{"compound": "amorphous mixed oxide of indium, gallium and zinc in the atomic proportions 2:1:1", "system": "In atom (neighbours O at 2.05, 2.08, 2.16, 2.22 and 2.25 Å; nearest metal Zn at 3.02 Å; 2.57 Å from the defect) at interstitial H (charge +1; as a hydroxyl; nearest metals In at 2.6 Å, Ga at 2.6 Å, In at 2.6 Å, Ga at 2.6 Å and In at 2.9 Å)", "method": "HSE06 on r2SCAN geometries", "remark": "such values missed their lab check, which had only other elements; a learned potential made the glass; includes a lasting rearrangement of the glass; the sign means little, as η is near 1", "¹¹⁵In quadrupolar coupling constant C_Q [MHz]": -334, "electric field gradient asymmetry parameter": 0.94}
{"compound": "HfCl4 adsorbed on Ge(110), with one H on each top Ge atom", "system": "coverage 0.74 per nm², intact", "method": "HSE06-D3//r2SCAN+rVV10", "remark": "not checked against measurements", "adsorbate binding energy E_b (more negative = stronger binding) [eV]": -0.56}
{"compound": "first transition state in the aqueous cleavage of the Si-O bond of Si(CH3)(OH)2-OSiH3 (a cluster model of a low-k organosilicate) by water (helped by H2SO4)", "system": "3 further explicit waters, etchant at 1 mol/L, its parts already together, associative path; at this point: Si-O forms", "method": "ωB97M-V/SMD//B3LYP-D4", "Si–O(leaving group) Wiberg bond index": 0.60, "partial charge on the central Si from IAO population analysis [e]": 1.79, "IAO partial charge of the leaving oxygen atom [e]": -0.99, "Si-O Wiberg bond order (forming bond)": 0.20}
{"compound": "glassy Zr2Al2O7", "system": "reaction Al-O + HF → Al-F + H-O of one molecule with one Al-O bond, for one 1.75 Å Al–O bond chosen for a low-energy transition state, attacked Al bonded to 4 O, leaving O bonded to 2 Al and 1 Zr at 108° and 112° to that bond", "method": "PBE0-D3(BJ) on r2SCAN+rVV10 geometries", "remark": "a learned potential made the glass", "computed gamma-point energy gap of the simulation cell before exposure to the molecule [eV]": 6.10}
{"compound": "Si(100)-(2×1) with coadsorbed NH2 and H (one pair per dimer, all NH2 along one edge of the dimer row)", "system": "band of the rock of NH2 bonded to Si (2 modes per cell) at the reacting site after the step N-H* + HfCl4 → N-HfCl3* + HCl, cell area 1.2 nm²", "method": "rev-vdW-DF2", "remark": "not checked against measurements; the product may have lower forms", "surface-normal component of the infrared intensity per cell [km/mol]": 0.9}
{"compound": "Si–O bond cleavage in Si(OSiH3)3-OH (a cluster model of SiO2) by H3PO4 together with H3O⁺ in aqueous solution", "system": "with 3 extra water molecules treated explicitly, 1 mol L⁻¹ preassembled etchant, via an associative pathway", "method": "PBE0-D3(BJ)/SMD//B3LYP-D4", "remark": "this method missed its lab check; in ωB97M-V/SMD it lies below a neighboring minimum, so is no barrier from that side", "ΔG_TS2 relative to the free reactants (Si-O breaking, T = 25 °C) [kJ/mol]": 51.6}
{"compound": "gaseous InBr", "method": "ωB97M-V//PBE0-D3(BJ)", "spin multiplicity of the lowest-energy spin state": 1}
{"compound": "AlCpCl2 adsorbed on Al/Ir-terminated IrAl(110)", "method": "detailed balance with unit sticking on RPBE//rev-vdW-DF2", "remark": "the same calculation in rev-vdW-DF2 missed its lab check on binding energies", "log10 of the rate constant for desorption in s⁻¹ at 200 °C": 5.6, "log10 of the rate constant for desorption in s⁻¹ at 300 °C": 8.0, "log10 of the rate constant for desorption in s⁻¹ at 400 °C": 9.7}
{"compound": "the reaction SiClI2* → SiClI* + I* on Si-terminated NiSi2(111)", "method": "optB88-vdW//rev-vdW-DF2", "remark": "not checked against measurements", "reaction energy E_rxn, non-interacting separate adsorbates [eV]": -0.07}
{"compound": "aminated m-HfO2(001) (3.8 μ-NH2 nm⁻², 3.8 μ-OH nm⁻²)", "system": "surface Hf atom (bonded to 5 O and N, and to O of the adsorbate; 1.3 Å below the adsorbate-free surface's top heavy atom) beside intact adsorbed acetic acid, adsorption density 0.95 nm⁻²", "method": "r2SCAN on r2SCAN+rVV10 geometries", "remark": "the surface is metastable, as it has a lower form; at best metastable, as a reacted form is lower; a bond of the surface opens", "ground-state q_Bader(Hf) [e]": 2.61, "Bader charge on Hf in the core-hole state, including the charge of the hole [e]": 2.75}
{"compound": "single Cu dopant replacing a host atom 4.6 Å under the Ru(10-10) surface", "method": "rev-vdW-DF2", "signed vertical distance of Cu above the clean slab's top atoms [Å]": -4.61, "off-center displacement of Cu [Å]": 0.02, "distance between Cu and the closest Ru atom [Å]": 2.65, "Bader charge on Cu [e]": 0.06, "maximal displacement magnitude among host atoms [Å]": 0.04}
{"compound": "interstitial H in amorphous Ga-Zn oxide (Ga:Zn = 1:1)", "system": "162-atom sample no. 1", "method": "DD-PBE0 + transition-state theory with r2SCAN prefactors", "remark": "a learned potential made the glass; the activation energy is too high, to judge by measurements", "Arrhenius activation energy of the defect diffusivity (q = +1, 100–400 °C) [eV]": 1.39, "log D_0 (base 10, D_0 in cm²/s) from the Arrhenius relation D = D_0 exp(-E_a/kT), q = +1, 100 to 400 °C": -0.3}
{"compound": "substitutional Ga on one Al site 2.3 Å below the Al-terminated θ-CuAl2(001) surface", "method": "RPBE on rescaled rev-vdW-DF2 geometries", "remark": "the same calculation in rev-vdW-DF2 missed its lab check on pure metals", "E_form(Ga_Al) with respect to GaH3(g) − 3/2 H2(g) and solid Al [eV]": -0.98, "E_seg (vs. equivalent site 4.7 Å deep, negative when this site is preferred) [eV]": 0.00}
{"compound": "HZO", "space_group": "Pc", "system": "Ga incorporated on the Hf sublattice (Ga(Hf)), polar orthorhombic phase, Hf and Zr in alternate (001) planes, charge +1, spin 1, about C1 symmetry, nucleus: Zr with 7 O at 2.02 to 2.35 Å, 2.35 Å from the atom with the most spin", "method": "r2SCAN on HSE06 geometries", "remark": "a lower, rearranged state exists; the isotropic part lacks core polarization; in a test radical the isotropic part was over 25% off the all-electron value", "Zr-91 spin-dipolar hyperfine constant A_dip (A∥ = A_iso + 2A_dip) [MHz]": 0.25}
{"compound": "Mo((CH3)3CNH2)((CH3)3CN)N adsorbed on Mo/N-terminated β-Mo2N(001)", "method": "RPBE//rev-vdW-DF2", "remark": "the same calculation in rev-vdW-DF2 missed its lab check", "formation energy ΔE_f with respect to solid molybdenum and gaseous CH4, NH3 and H2 [eV]": 7.13}
{"compound": "indium nitride", "space_group": "P63mc", "system": "intrinsic I_2 fault on the (0001) plane, image separation of 52 Å", "method": "r²SCAN", "remark": "not checked against measurements", "computed band gap of the unfaulted crystal [eV]": 0.08}
{"compound": "the aqueous reaction H2O2 + Ge(OH)(GeH3)3 → H2O + Ge(OOH)(GeH3)3", "system": "undissociated molecules at 1 mol/L in pure water, no explicit solvent", "method": "DLPNO-CCSD(T)/CBS//B3LYP-D4 plus ωB97M-V/SMD solvation", "remark": "checked against only a few measurements", "Gibbs free energy of reaction at 25 °C [kJ/mol]": -0.5}
{"compound": "a-Ga-Zn-O (cation ratio Ga:Zn = 1:2)", "system": "Ga atom (bonded to 4 O; 3.40 Å from the defect) at interstitial H (charge +1; as a hydroxyl; nearest metals Zn at 2.3 Å, Zn at 2.4 Å, Ga at 2.5 Å, Zn at 2.5 Å and Zn at 2.6 Å)", "method": "r²SCAN", "remark": "not checked against measurements; a learned potential made the glass; without the cell's charged background, about 0.2 eV higher per unit of positive charge; with the core hole its sign may differ", "initial-state Ga 1s core-level binding energy shift relative to the Ga average in the defect-free film [eV]": -0.02, "Ga 1s binding energy shift in the initial-state approximation, relative to the same atom without the defect [eV]": 0.05}
{"compound": "gaseous Ga(vinyl)3", "system": "name: trivinylgallium", "method": "binary-encounter-Bethe (BEB) theory on Hartree-Fock orbitals with an ωB97M-V threshold", "remark": "not checked against measurements", "peak value of the total electron ionisation cross-section Q_ion [Å²]": 17.5, "electron energy at the peak of the ionisation cross section [eV]": 72}
{"compound": "(110) twin grain boundary of β-Ga2O3", "method": "r²SCAN", "remark": "a lower structure may exist", "minimum Ga-Ga distance [Å]": 2.82, "minimum interatomic distance between Ga and O [Å]": 1.83, "minimum O-O distance [Å]": 2.49}
{"compound": "3C-silicon carbide", "system": "Au incorporated on the C sublattice (Au(C)), [defect] = 1×10²⁰ cm⁻³, q = +3, ignoring scattering from mobile carriers", "method": "r2SCAN + T-matrix and Boltzmann transport", "remark": "this method missed its lab check on dopants that give free carriers; the defect's scattering is probably a little low", "average phonon-defect scattering rate at 2 THz [ns⁻¹]": 31, "average phonon-defect scattering rate at 3 THz [ns⁻¹]": 81, "average phonon-defect scattering rate at 4 THz [ns⁻¹]": 26, "average phonon-defect scattering rate at 6 THz [ns⁻¹]": 37, "average phonon-defect scattering rate at 8 THz [ns⁻¹]": 110, "average phonon-defect scattering rate at 12 THz [ns⁻¹]": 140}
{"compound": "titanium disilicide", "space_group": "Fddd", "system": "randomly distributed B_Si substitutional defects, c = 11.9/100 per lattice site, or 18% relative to Si sites only", "method": "r2SCAN on PBEsol geometries", "density of states at the Fermi level [states/(eV atom)]": 0.40}
{"compound": "Zn-site-doped ZnO (P63mc, [Lu]/([Lu]+[Zn]) = 2.78%, N_Lu = 1.2×10²¹ cm⁻³)", "system": "periodic neutral impurities, r2SCAN lattice of the undoped host, spin-orbit coupling neglected", "method": "r²SCAN", "remark": "the same calculation in HSE06 missed its lab check", "height of the Fermi level above the valence band top [eV]": 2.453, "increase in the optical gap ΔE_g,opt [eV]": 1.358, "electron conductivity effective mass [m₀]": 0.470, "unscreened plasma frequency [eV]": 1.86}
{"compound": "F-doped silicon oxide (SiOF) with 7 at.% F (amorphous Si36F8O68 model)", "system": "reaction Si-F + HCl → Si-Cl + HF of one molecule with one Si-F bond, at one Si–F bond of length 1.58 Å chosen for an energetically low product, with nearest neighbours 1 F and 3 O for the attacked atom and 1 Si for the leaving atom", "method": "PBE0-D3(BJ) on r2SCAN+rVV10 geometries", "remark": "the same calculation in r2SCAN+rVV10 missed its lab check on reaction energies; the glass is a bond-switching model", "energy of reaction (referenced to the free gas and pristine glass, with the byproduct desorbed to the gas phase, negative when favorable) [eV]": 0.35}